Simulation summary

N in place of O at the head-to-tail 90° domain wall on (101) in tetragonal PbTiO3, charge -1, defect at (0, 0.5, 0.5) of the non-polar parent's cell, one defect per 89 Å² of wall / r2SCAN+rVV10 (remark: not checked against measurements; a lower bound) / domain-wall motion barrier without the defect, for the same wall area 0.043 eV
Si-doped 180° (010) domain wall (Si on the Hf site) in the polar orthorhombic Pca2_1 phase of HfO<sub>2</sub>, tetragonal pattern preserved, polar layers aligned, ε = +1% biaxial ⊥ polar axis, q = 0, site (0, 0, 0) in the non-polar parent cell, 53 Å² of wall per defect, O kept within its cation tetrahedron during wall motion / r2SCAN+rVV10 (remark: not checked against measurements) / domain-wall motion barrier without the defect, for the same wall area 0.315 eV
Si dopant on the Ga sublattice at the (11-20)-plane 180° domain wall in wurtzite GaN, armchair inversion domain boundary, defect charge state +1, one defect per 114 Å² of wall area, wall kept planar as it moves / LDA on r2SCAN+rVV10 geometries (remark: not checked against measurements) / domain-wall motion barrier without the defect, for the same wall area 2.277 eV